Compound	Symmetry	Case	Method	Remark	Computed band gap [eV]	lab value
ordered HgSe0.25Te0.75	P3m1, No. 156	-	HSE06	-	0.0	-
Cr3Ge	Pm-3n	-	PBEsol+DMFT	-	0.0	band gap 0 eV (A15, a metal, no gap)
Co3Ni3Cu2	Pmm2, No. 25	superlattice with 1/1 periodicity	PBEsol+DMFT	-	0.0	-
HfZrCSe	P-6m2, No. 187	-	HSE06	-	0.0	-
CaLaTeSe	P4mm, No. 99	superlattice with 4/4 periodicity	HSE12	-	0.0	-
Cs2LaReN4	I-4	-	r2SCAN	-	2.2	-
Tm2PdPtSb2	P-4m2, No. 115	superlattice with 1/1 periodicity	HSE06	doubtful	0.3	-
LaBrClI	P-1, No. 2	superlattice with 2/2 periodicity	DSH	-	4.8	-
LiCuAl2Se2S2	C2	1 + 1 superlattice	HSE06	-	3.4	-
Zn2HfSnO6	R3, No. 146	superlattice with 1/1 periodicity	HSE06	-	4.5	-
Au2In3	P-3m1, No. 164	-	HSE06	-	0.0	-
Cu2GeSSe2	Cmc21, No. 36	-	HSE06	-	1.0	-